Calculated properties

Q: What does HSE12s give for a (110) film of GdPdBi (about 12 Å thick)?
A: The largest spin moment on one atom is 7.084 μB.

Q: What does DFT-r2SCAN give for a Pt dopant on a Rh site (site 3 of 3) in Y4Rh3Pd in P4/mmm, tetragonal (on 1 of 12 sublattice sites)?
A: The lattice constant a is 4.854 Å, the lattice constant c is 6.914 Å, the mean distance from the doped site to its 8 nearest neighbours is 2.978 Å and the change in volume per atom is 0.381 %.

Task: estimate the DFT (LDA) result for Nb3V3IrAu in R3, rhombohedral.
Answer: density of states within about 0.4 eV of the Fermi level 1.090 states/eV per atom

Task: estimate the AM05 result for an In dopant on a Nb site in ilmenite LiNbO3 (on 1 of 8 sublattice sites).
Answer: net spin moment of the cell 2 μB and largest spin moment on one atom 0.465 μB

Q: What does vdW-DF2 give for a Si dopant on a S site in kesterite Cu2ZnSnS4 (on 1 of 16 sublattice sites) (remark: doubtful: it includes the strain energy of another functional's geometry)?
A: The substitution energy is 2.26 eV.

Task: estimate the DFT-HSE06 result for a neutral In-on-La antisite defect in La2Zn3InAl4 in P-4m2, tetragonal (cell size N_atoms = 30).
Answer: density of states within about 0.4 eV of the Fermi level 0.249 states/eV per atom

Task: estimate the SevenNet-0 (machine-learned potential) result for a neutral missing Au atom (site 1 of 7) in Au14CuGe in Amm2, orthorhombic (32-atom supercell, referenced to the pure elements) (remark: doubtful: it relaxed to a cell whose proportions differ from the given one's by over 8%).
Answer: formation energy 0.21 eV

Task: estimate the PBEsol+DMFT result for a (110) slab of RhO2 in Pa-3, cubic (slab thickness = 3.4 Å).
Answer: largest lasting moment of a d shell in the paramagnet 0.161 μB, largest instantaneous moment of a d shell 1.429 μB and mass enhancement of the quasiparticles 1.177

Q: What does DFT-HSE06 give for AgCd2TlS4 in I-42m, tetragonal (remark: doubtful)?
A: The theoretical widest gap near the Fermi level is 1.165 eV.

Task: estimate the DFT-r2SCAN result for a neutral La vacancy in La2Ir3PtSn4 in P-4m2 (30-atom cell).
Answer: density of states within about 0.4 eV of the Fermi level 0.633 states/eV per atom

Q: What does DFT-r2SCAN give for a neutral Zn vacancy in La2CdZnAs2O2 in P-4m2 (32-atom cell)?
A: The largest shift of a host atom is 0.241 Å.

Task: estimate the DFT-PBEsol result for a neutral Y-on-Pd antisite defect (site 3 of 4) in YNb2Pd9 in I4/mmm, tetragonal (cell size N_atoms = 24).
Answer: density of states within about 0.4 eV of the Fermi level 0.499 states/eV per atom

Task: estimate the DFT-r2SCAN result for Ni2Co3RuSi4 in P2/m, monoclinic.
Answer: volume 11.9 Å³ per atom

Task: estimate the PET-MAD-S 1.6 (machine-learned potential) result for Y6SbTe3S2 in C2/m, monoclinic.
Answer: formation energy -1.77 eV per atom

Q: What does DFT-HSE06 give for an As dopant on a Te site in Pd2MnTe4 in I4_1/amd, tetragonal (on 1 of 16 sublattice sites) (remark: doubtful)?
A: The substitution energy is 0.34 eV.

Q: What does rev-vdW-DF2 give for TlCl3 in C2/m, monoclinic?
A: The bulk modulus is 14 GPa.

Q: What does DFT-PBEsol give for Hg substituting for Ga in InGa4P5 in I-4 (1 in 12)?
A: The theoretical widest gap near the Fermi level is 1.245 eV and the theoretical gap between filled and empty levels is 0.000 eV.

Task: estimate the WC result for a (100) slab of TaVO5 in P4/n, tetragonal (slab thickness = 10.2 Å) (remark: doubtful: the cell's symmetry or starting geometry may have kept it from a lower structure).
Answer: theoretical smallest direct gap 1.761 eV

Task: estimate the DFT-PBEsol result for Si substituting for N (site 2 of 2) in B5N4P in Imm2 (1 in 20).
Answer: density of states within about 0.4 eV of the Fermi level 0.049 states/eV per atom

Task: estimate the DFT-r2SCAN result for a W dopant on a Cu site in chalcostibite CuSbS2 (on 1 of 8 sublattice sites).
Answer: theoretical gap between filled and empty levels 0.000 eV

Q: What does DFT-HSE06 give for a (010) slab of La2RuFeSi4 in Amm2, orthorhombic (slab thickness = 6.3 Å)?
A: The theoretical band gap is 0.00 eV.

Task: estimate the DFT (LDA) result for an isolated sheet of Ca2PbI6 in P-31m, trigonal (2 layers thick).
Answer: cleavage energy 0.18 J/m²

Task: estimate the PET-MAD-S 1.6 (machine-learned potential) result for a (11-20) slab of CsLiTiF6 in P312, trigonal (slab thickness = 5.3 Å).
Answer: surface energy 0.24 J/m²

Q: What does DFT-HSE06 give for a Pb dopant on an In site (site 2 of 2) in Sc12ZnIn3 in P4/mmm, tetragonal (on 1 of 6 sublattice sites) (remark: doubtful: it includes the strain energy of another functional's geometry)?
A: The substitution energy is 0.08 eV.

Q: What does r2SCAN+D3(BJ) give for an isolated sheet of Eu3Bi2S4F4 in I4/mmm, tetragonal (1-layer) (remark: doubtful)?
A: The density of states within about 0.2 eV of the Fermi level is 1.080 states/eV per atom.

Task: estimate the DFT-HSE06 result for a neutral Sr-on-Pt antisite in SrPt2Cd4 in P42/mnm (28-atom cell).
Answer: density of states within about 0.4 eV of the Fermi level 0.320 states/eV per atom

Q: What does SCAN+rVV10 give for a Br dopant on a Cl site (6-fold site) in Li6FeCl8 Suzuki phase (6.25% Br substitution)?
A: The spin polarisation near the Fermi level is -100 %, the net spin moment of the cell is 7.999 μB and the largest spin moment on one atom is 3.598 μB.

Task: estimate the DFT-r2SCAN result for SrMg5In6 in Cmmm.
Answer: formation energy -0.19 eV per atom

Q: What does DFT-r2SCAN give for Mg6SeSTe4 in Cm, monoclinic?
A: The electron effective mass is 0.22 electron masses.

Q: What does DFT-r2SCAN give for an Au dopant on an Ag site in LuAgSn in P-62m, hexagonal (16.7% Au substitution)?
A: The lattice constant a is 7.271 Å, the lattice constant c is 4.411 Å, the mean distance from the doped site to its 12 nearest neighbours is 3.165 Å and the change in volume per atom is -0.238 %.

Q: What does DFT-HSE06 give for an Al dopant on a Zn site (4-fold site) in CrZnSF5 in P1, triclinic (on 1 of 4 sublattice sites)?
A: The theoretical widest gap near the Fermi level is 2.260 eV, the theoretical gap between filled and empty levels is 2.260 eV, the net spin moment of the cell is 11 μB and the largest spin moment on one atom is 2.565 μB.

Q: What does DFT-HSE06 give for a slab model of the (010) surface of AgIn5 (~13 Å thick, outermost In replaced by Pb)?
A: The work function is 3.64 eV.